According to RPBE, interstitial H at the metastable form of the coincidence interface of Al-terminated θ-CuAl2(001) with Ta-terminated WC-type TaN(0001) (one solute atom per 1.08 nm², matched at 3:15 surface cells, rotated by 15°, TaN strained by 0.1% and -3.7%) (remark: the same calculation in r2SCAN missed its lab check; an idealized interface, with no sites tried inside the TaN; the clean interface may be only metastable; the fracture surfaces are metastable; the conductor would break within itself first) has a Rice-Wang change in the work of separation per solute atom (negative if embrittling) (solute on the CuAl2 fracture surface) of -0.47 eV. At the B3LYP-D4/C-PCM with 12 explicit outer waters level, the aqueous species Mo(C2H4NO2)(H2O)4²⁺ (octahedral, quartet, ligand bound by 1 amine N and 1 carboxyl O; ligand, in any protonation state: glycinate) shows a mean bond length from Mo to the ligand's carboxyl O of 2.081 Å, a mean bond length from Mo to the ligand's amine N of 2.190 Å, a mean bond length from Mo to water of 2.159 Å, a number of hydrogen bonds donated to the outer waters of 10 and a number of hydrogen bonds accepted from the outer waters of 3. At the optB88-vdW//rev-vdW-DF2 level, the loss of one H atom from adsorbed N2H4 to the Mo(110) surface, leaving NH2NH* and H*, at a C6H6 precoverage of 1.1 per nm² (supercell area of 1.75 nm²) (remark: the same calculation in rev-vdW-DF2 missed its lab check on clean surfaces' barriers; the clean surface's cell may differ in width) shows an energy of the transition state less that on the clean surface, both relative to the gas of 0.10 eV. At the HSE level, a 2H-decorated Si vacancy near the Si4O5N2/Si(001) interface (3.4 Å on the silicon side of interface no. 1) (remark: one site in one model) shows a net spin moment (charge state -2) of 0.00 μB. At the TASK level, V_Si near the interface of a pseudomorphic Si0.5Ge0.5 epilayer on Si(001) (2.1 Å from interface 1 on the Si0.5Ge0.5 side, at a site with 1 Ge and 3 Si nearest neighbours) (remark: one site in one model; the same calculation in HSE06 missed its lab check) shows a transition level above valence band of Si0.5Ge0.5 (0/-1) of 0.23 eV and a transition level above valence band of Si0.5Ge0.5 (-1/-2) of 0.60 eV. According to r2SCAN+rVV10, wurtzite AlN with Mg on 16.7% of the cation sites and Hf on 16.7% of the cation sites ((0001) film at +2% biaxial strain, one quasi-random Al32Mg8Hf8N48 cell, uniform polarization reversal through the layered hexagonal structure) (remark: this method missed its lab check; real films switch at far lower fields) has an intrinsic coercive field from the path's steepest slope (forward) of 15.5 MV/cm and an intrinsic coercive field from the path's steepest slope (backward) of 14.9 MV/cm. At the PBEsol on HSE06 geometries level, the germanium-zinc pair (Ge_Ga–Zn_Ga) in beta-gallia (space group C2/m) (charge +1, spin 1/2, on the Ga site with 4 O at a mean 1.84 Å and the Ga site with 4 O at a mean 1.84 Å, about C1 symmetry, nucleus: Ga with 6 O at 1.93 to 2.07 Å, 2.03 Å from the atom with the most spin) shows a net spin on the atom (in its Voronoi cell) of -0.004 electrons. At the r2SCAN-D4/SMD//B3LYP-D4 level, OH⁻ attack on an In(OH)2(H2O)-AsH2 cluster representing InAs with In–As bond rupture in aqueous medium (microsolvated with 1 extra H2O, 1 mol·L⁻¹ etchant, hydrolysis mechanism) (remark: this method missed its lab check; the metal has fewer neighbors than in many solids, so may react far more easily than its film; the metal may hold too few waters; with so few waters the barrier may be far off; ωB97M-V's barriers on metals are below measured ones) shows a Gibbs energy barrier at 25 °C (largest rise from the reactants or any minimum reached first) of 104.9 kJ/mol and a log10 of the Eyring rate per bond in s⁻¹ (25 °C, 1 mol/L of etchant) of -5.6. According to r2SCAN+rVV10, the band of the Hf-O stretch of OH bonded to Hf and Ti (mixed with the Hf-O stretch of O bonded to Hf and Ti; skeletal bend at Ti bonded to three Cl and two O; one mode per cell) at the reacting site after the step Hf-O-H* + TiCl4 → Hf-O-TiCl3* + HCl (earlier: HfCl4 binds at O-H and loses Cl as HCl, then H2O replaces the grafted group's Cl with OH, releasing HCl (three times)) on α-cristobalite SiO2(101) slab bearing 4.9 single silanols (≡Si-OH) per square nanometer of surface (1.6 nm² surface cell) (remark: not checked against measurements; the product may have lower forms) has an infrared intensity (per cell, field normal to the surface) of 7.4 km/mol. At the HSE06 (partly with r2SCAN force constants) + T-matrix and Boltzmann transport level, interstitial Mn in 3C-SiC (space group F-43m) (charge +1, no free-carrier scattering, 1e20 defects/cm³) (remark: the same calculation in r2SCAN missed its lab check on dopants that give free carriers; the defect's scattering is probably a little low; may not be converged in the phonon mesh) shows a reduction of the lattice thermal conductivity at 300 K of 50 % and an added thermal resistivity at 300 K of 1.8 m K/kW. According to HSE06-D3(BJ)//r2SCAN+rVV10, the reaction Zr* + CO(g) → Zr(CO)* at a top Zr atom (originally bonded to 6 F; already out on the surface, 6.4 Å from its lattice site) on surface-fluorinated monoclinic ZrO2(-111) (F coverage: 18.0 atoms/nm²) (reconstructed surface, 1.33 nm² cell) (remark: not checked against measurements; a state may be metastable; the surface has many rebuilt forms, and lower ones may exist; the surface is metastable, as it has a lower form) has a reaction energy of the ligand's uptake of -0.51 eV. At the transition-state theory on r2SCAN+rVV10 level, the reaction Ge-S + HBr → Ge-Br + H-S of one molecule with one Ge-S bond in amorphous GeS2 (at one 2.27 Å bond picked as typical, with the attacked Ge bonded to 4 S, and the leaving S to 2 Ge at an angle of 82° to the bond) (remark: not checked against measurements; a learned potential made the glass; rough, as the saddle's unstable mode wasn't resolved; no tunnelling or back reaction) shows a log10 of the prefactor in s⁻¹ (including the zero-point term, 900 °C) of 12.4. At the PBEsol on rescaled r2SCAN geometries level, B at a vacancy trap on the Si sublattice of palladium silicide (Pd2Si) (space group P-62m) (ground-state Si site, CN of B = 9 Pd, including the cost of creating the vacancy, B delivered from B2H6 with H2 evolved, Si to its elemental state) (remark: not checked against measurements) shows a solution energy (without zero-point energy) of 1.84 eV and a solution energy (with zero-point energy from r2SCAN) of 1.46 eV. According to rev-vdW-DF2, the band of the Hf-O stretch of O bonded to Hf and Si (mixed with the antisymmetric Hf-O stretch of O bonded to three Hf and Si; Si-O stretch of O bonded to three Hf and Si; one mode per cell) at the reacting site after the step O-H* + Si(nPr)Cl3 → O-Si(nPr)Cl2* + HCl on hydroxylated m-HfO2(-111) with 2.3 terminal and 2.3 bridging OH groups per nm² (1.3 nm² surface cell) (remark: such values missed their lab check in r2SCAN+rVV10; the product may have lower forms) has a harmonic wavenumber of 597 cm-1. According to PBEsol on r2SCAN geometries, Na migration by the interstitial mechanism in TiTaN2 (space group I41/amd) (an ordered alloy) (remark: not checked against measurements) has a migration barrier (along [100]) of 0.82 eV, a migration barrier (in all three dimensions) of 0.84 eV, a solution energy at the highest saddle (against bulk Na) of 10.07 eV, an energy of the true interstitial above the lowest form, where it takes a host atom's site of 0.15 eV and a migration barrier as a true interstitial, never resting on a host atom's site of 0.66 eV. At the harmonic transition-state theory on RPBE//rev-vdW-DF2 level, the reaction Si2H6* → SiH3SiH2* + H* on Si-terminated MnP-type RhSi(011) (axes b < a < c) precovered with 4.4 PF3 per nm² (supercell area of 1.58 nm²) (remark: any barrier to entering the layer is left out) shows a log10 of the reaction probability per collision from the gas (300 °C, if the layer doesn't block it) of -13.3.